First-principles data

## H interstitial in amorphous In-W-O (In:W = 14:1)
r²SCAN + transition-state theory results
remark: a learned potential made the glass; the activation energy is too high, to judge by measurements on In-Ga-Zn oxides
std. dev. over samples of the defect's diffusion activation energy, q = +1, 100–400 °C: 0.18 eV

## Ta (Im-3m, #229), Sn randomly substituted for Ta, 12.0 for every 100 atomic sites of the perfect crystal
DFT (PBEsol) results
g(E<sub>F</sub>), electronic density of states per atom at the Fermi level: 0.96 states/(eV atom)

## clean Cu<sub>2</sub>O(111), surface O atom (bonded to 2 Cu, and to Si of the adsorbate; 0.3 Å above the adsorbate-free surface's top heavy atom) beside reacted SiH4 (split into SiH3 (on Cu and O) and H (on Cu)), 0.81 nm⁻² coverage
PBEsol ΔSCF on r²SCAN+rVV10 geometries results
remark: its lab check passed, but had no case like this; another termination may be more stable; the surface is metastable, as it has a lower form; includes a rearrangement of the slab; other products may be lower
O 1s core ionization energy (relative to the vacuum level of the surface with no adsorbate, calibrated using one experimental peak): 536.35 eV
ΔE<sub>B</sub>(O 1s) relative to the substrate line: 0.34 eV

## V<sub>2</sub>AlC (P6<sub>3</sub>/mmc, #194), interstitial rhenium (Re<sub>i</sub>) diffusion
r2SCAN meta-GGA results
remark: not checked against measurements
migration barrier within the (001) plane: 0.77 eV
upper bound on the barrier to 3D long-range migration, E<sub>m</sub>: 5.06 eV
solution energy at the highest saddle point, relative to bulk Re: 4.89 eV

## adsorbed HCHO on Rh(111) with preadsorbed CH<sub>2</sub>CHCH<sub>2</sub> at 3.0 per nm², cell cross-section 1.01 nm^2
RPBE//rev-vdW-DF2 results
remark: the same calculation in rev-vdW-DF2 missed its lab check on clean surfaces
adsorption energy E<sub>ads</sub> (negative = bound): -0.03 eV
weakening of adsorption relative to the clean surface (positive if weaker): 0.31 eV

## reaction Ti(N(CH3)2)2Cl2* → Ti(N(CH3)2)2Cl* + Cl* on Si-terminated C54-TiSi2(111) precovered with 5.1 I per nm², cell cross-section 1.36 nm^2
optB88-vdW//rev-vdW-DF2 results
remark: the same calculation in rev-vdW-DF2 missed its lab check on clean surfaces' barriers; the barrier may be too high, as the path starts above the reactants' lowest state; the layer rearranges into a higher form than its reference, and a lower one may exist; it binds differently on the clean surface
transition-state energy relative to that on the clean surface, both referenced to the gas phase: 0.44 eV

## monoclinic HfO<sub>2</sub>, interstitial tungsten atom (W<sub>i</sub>), q = +4
r2SCAN meta-GGA results
remark: such values missed their lab check, which had only other elements; the ground state's spin is unsure; the frozen core may make Hf's shifts 10 to 20% too large
initial-state Hf 4f BE shift vs. pristine bulk (one atom, 2.5 Å from defect center): 0.16 eV
initial-state Hf 4f BE shift vs. pristine bulk (one atom, 2.9 Å from defect center): 0.87 eV
initial-state Hf 4f ΔBE referenced to the defect-free host (1 atom, distance to defect center 3.0 Å, algebraic minimum over 2 nonequivalent sites at that distance): 0.79 eV
initial-state chemical shift of the hafnium 4f binding energy, referenced to the perfect lattice, for the atom with the higher value of 2 distinct kinds lying 3.0 Å from the centre of the defect: 0.94 eV
initial-state Hf 4f BE shift vs. pristine bulk (one atom, 3.1 Å from defect center): 0.71 eV
initial-state Hf 4f BE shift vs. pristine bulk (one atom, 3.3 Å from defect center): 0.94 eV

## amorphous mixed oxide of indium, gallium and zinc in the atomic proportions 5:1:3, In atom (bonded to 5 O at 2.07 to 2.17 Å), pristine, quenched model 6
LAK on r²SCAN geometries results
remark: such values missed their lab check, which had only other elements; a learned potential made the glass
¹¹⁵In nuclear quadrupole coupling constant (C_Q): -211 MHz

## Rh_i in amorphous MgAl<sub>2</sub>O<sub>4</sub>, E<sub>F</sub> at midgap
HSE06 on r²SCAN geometries results
remark: not checked against measurements; a learned potential made the glass
charge state with the lowest formation energy: 1 e

## arsenic dangling bond with three Ga neighbours plus an added F atom, near the interface of a HfO<sub>2</sub> on GaAs(110) stack, d = 0.9 Å into GaAs, measured from interface 1 (HfO<sub>2</sub> on the upper (110) face of GaAs)
HSE06 hybrid DFT results
remark: one site in one model; the site was built around H, so may be tight; a lower structure may be missing; the passivant doesn't stay bonded at the defect; the defect moves or rebonds away from this site; not checked against measurements
F binding energy (positive if bound) relative to interstitial F 6.7 Å into GaAs, Fermi level at the GaAs VBM: 1.60 eV
binding energy (positive if bound) relative to interstitial F 6.7 Å into the GaAs, Fermi level at mid-gap of GaAs: 1.97 eV
ΔE<sub>b</sub> (positive if bound) with respect to F_i 6.7 Å deep in the GaAs, E<sub>F</sub> = E<sub>CBM</sub>(GaAs): 1.97 eV

## an Al vacancy near the interface of pseudomorphic Al0.5Ga0.5N on GaN(0001), 1.6 Å into the Al0.5Ga0.5N from interface 1, the Ga face, (0001), of GaN against Al0.5Ga0.5N, at a site bonded to 4 N
HSE06 hybrid DFT results
remark: one site in one model; this method missed its lab check; includes rebonding
E<sub>T</sub>,vert(-2→-3) − E<sub>V</sub>(GaN): 2.91 eV
Franck-Condon relaxation energy in charge state -3 after the vertical transition from -2: 0.79 eV
E<sub>T</sub>,vert(-3→-2) − E<sub>V</sub>(GaN): 1.53 eV
Franck-Condon relaxation energy in charge state -2 after the vertical transition from -3: 0.59 eV
configuration-coordinate difference ΔQ between the -2 and -3 charge states: 2.4 amu^½ Å

## ZnTe (F-43m), vacancy of Te, in its lowest form at each charge
DD-r²SCAN results
remark: not checked against measurements
P<sub>min</sub> (q = 0), lowest principal value of the elastic dipole tensor P<sub>ij</sub> (P > 0 for expansion): -9.2 eV
second-largest principal component of the elastic dipole tensor for charge state 0 (positive if the defect expands the lattice): -2.4 eV
largest principal value of the elastic dipole tensor in charge state 0 (positive for lattice expansion): -1.6 eV

## OH/H-terminated GaAs(110) (one OH on each surface Ga, one H on each surface As), band of the O-H stretch of OH bonded to Ga (the lower in wavenumber of 2 such; one mode per cell) at the reacting site after the step O-H* + SiMe3(NMe2) → O-SiMe3* + HNMe2, supercell cross-section 1.4 nm²
r²SCAN+rVV10 results
remark: the product may have lower forms
average bond length for the stretching mode: 0.967 angstrom
interatomic force constant along the bond axis, from the Cartesian Hessian: 48.3 eV/Å²

## monoclinic ZrO2 (P21/c), Mg on Zr's site, net spin 1 μB at charge -1 and 0 μB at charge -2
DD-r²SCAN results
remark: one charge is never the lowest (negative U); such values missed their lab check
ħΩ (charge -1, -1/-2 configuration coordinate): 38 meV
relaxation energy in charge state -2, from the equilibrium geometry of charge state -1: 1.48 eV
Huang–Rhys factor in charge state -2, starting from the geometry of charge state -1: 32
ħΩ (charge -2, -1/-2 configuration coordinate): 42 meV
emission bandwidth at 0 K for electron capture by a center of charge -1: 0.61 eV

## amorphous In-Ga-O with In:Ga = 1:2, Ga atom (bonded to 4 O at 1.83 to 1.87 Å), pristine, quenched model 4
LAK on r²SCAN geometries results
remark: such values missed their lab check; a learned potential made the glass; the sign means little, as η is near 1
⁷¹Ga quadrupolar coupling constant C_Q: 11.9 MHz

## adsorbate-free Al(111), C atom (in C6H14N; bonded to 3 H and C; one of 4 alike) of the adsorbed product of the step SiH3(NiPr2) → SiH3* + NiPr2*, 0.91 nm⁻² coverage
r²SCAN ΔSCF on r²SCAN+rVV10 geometries results
remark: its lab check passed, but had no case like this; the product may have lower forms
C 1s binding energy (referenced to the Fermi level, calibrated to one measured line): 284.61 eV

## AlN, nitrogen-boron pair (N<sub>i</sub>–B<sub>Al</sub>), charge +1, spin 1, about Cs symmetry, nucleus: N with 4 Al at 1.84 to 1.87 Å, 2.64 Å from the atom with the most spin
PBEsol on HSE06 geometries results
remark: the ground state is unsure
a<sub>iso</sub>(¹⁴N): 3.10 MHz
dipolar hyperfine coupling T of ¹⁴N (A∥ = A<sub>iso</sub> + 2T): 1.48 MHz
¹⁴N quadrupole coupling constant e²qQ/h: -0.26 MHz
Voronoi spin population of the atom: 0.058 electrons

## the aqueous cleavage of the Ge-Si bond of Ge(OH)3-SiH3 (a cluster model of SiGe) by NH2O⁻, 3 further explicit waters, etchant at 1 mol/L, associative path
LC-ωPBE-D3(BJ)/SMD//B3LYP-D4 results
remark: this method missed its lab check; B3LYP-D4 and ωB97M-V disagree, so the saddle may be misplaced; ωB97M-V's barriers for Ge and SiGe are far above those from measured etch rates
Gibbs free energy barrier at 25 °C (largest rise from the reactants or any preceding minimum): 116.7 kJ mol⁻¹
log10 of the Eyring rate constant per bond (s⁻¹) at 25 °C and 1 M etchant: -7.6

## orthorhombic-phase (100) Hf<sub>0.5</sub>Zr<sub>0.5</sub>O<sub>2</sub> on top of a-SiO<sub>2</sub>, O atom (bonded to 1 Si at 1.59 Å and 1 Hf at 2.03 Å with an angle of 119°; 2.6 Å from the defect's centre; 1.1 Å into the amorphous SiO2 from the interface) at an O vacancy with added N (charge +1; 0.6 Å into the orthorhombic Hf0.5Zr0.5O2 from the interface) in a stack
PBEsol ΔSCF on HSE06 geometries results
remark: atoms' shifts narrowly missed their lab check; one small model of the interface; the alloy is an ordered stand-in; includes a wider rearrangement of the stack
XPS binding-energy shift of O 1s from the same atom's defect-free value: 0.24 eV
O 1s initial-state shift referenced to the same atom without the defect: 0.26 eV
contribution of final-state screening to the oxygen 1s XPS shift compared with the same atom without the defect: -0.02 eV

## a bilayer of PtSSe (S-Pt-Se from the bottom) on SnS2 with its upper layer shifted 1/6 of the cell's long diagonal from AbC CbA stacking, sites lettered from the bottom, anions in capitals, strained to a common lattice, AbC AcB is at 1/3
r²SCAN+rVV10 results
remark: not checked against measurements
relative energy ΔE (reference: AbC AcB stacking): 51.59 meV per unit cell
interlayer spacing d (between the facing atomic planes): 3.405 angstrom
potential step (top vacuum minus bottom vacuum): 662.8 mV

## HfZrO<sub>4</sub> (Pc, #7), hydrogen-scandium pair (H<sub>i</sub>–Sc<sub>Hf</sub>), spin magnetic moments of 1 and 0 μB in charge states +1 and 0, respectively, metastable in charge state +1
DD-r²SCAN results
remark: the host also self-traps holes; from an extrapolated curve; such barriers missed their lab check, and real ones can be far lower
classical hole-capture energy barrier from the crossing of the configuration-coordinate curves, initial charge 0: 0.02 eV
E<sub>b</sub> (Marcus), hole capture, q = 0: 0.03 eV

## β-Si<sub>3</sub>N<sub>4</sub>, rhodium atom occupying a silicon lattice site (Rh<sub>Si</sub>), charge 0, spin 1/2, about Cs symmetry, nucleus: Si with 4 N at 1.69 to 1.74 Å, 3.13 Å from the atom with the most spin, mean of 2 alike
DD-PBE0 on HSE06 geometries results
remark: the isotropic part lacks core polarization
isotropic part of the ²⁹Si hyperfine tensor: -20.8 MHz
anisotropic ²⁹Si hyperfine constant b (A∥ = a + 2b): -1.75 MHz

## gaseous AlMe(NEtMe), name: (ethylmethylamido)(methyl)aluminium
binary-encounter-Bethe (BEB) theory on G0W0 levels//ωB97X-D3(BJ) results
remark: not checked against measurements
total EI cross section (50 eV): 17.8 Å²
total EI cross section (70 eV): 18.4 Å²
total EI cross section (100 eV): 17.6 Å²
total EI cross section (200 eV): 13.6 Å²
total EI cross section (500 eV): 7.80 Å²
total EI cross section (1000 eV): 4.69 Å²

## amorphous Ga-Zn-O with Ga:Zn = 5:1, O atom (bonded to 3 Ga; 2.84 Å from the defect) at an O vacancy (charge +2; the missing O was bonded to 2 Ga and 1 Zn; nearest metals Ga at 2.1 Å, Ga at 2.5 Å, Zn at 2.6 Å, Ga at 2.9 Å and Ga at 3.3 Å)
HSE06 on r²SCAN geometries results
remark: such values missed their lab check; a learned potential made the glass; includes a lasting rearrangement of the glass
oxygen-17 quadrupolar coupling C_Q: 6.62 MHz